Ni(cyclo[CCHCHCHCH]) adsorbed on Al/Ni-terminated NiAl(110) precovered with 1.8 Ni(Cp) per nm² (1.64 nm² cell) was studied in rev-vdW-DF2, where its d_min(Ni_ads-Ni_surf) equals 2.41 Å, its d_min(Ni–Al), adsorbate Ni to surface Al equals 2.56 Å, its d_min(C–Al), adsorbate C to surface Al equals 2.05 Å, its d_min(C–Ni), adsorbate C to surface Ni equals 2.25 Å, its longest intra-adsorbate Ni-C bond length equals 2.23 Å and its d_max(C-C) within the adsorbate equals 1.48 Å.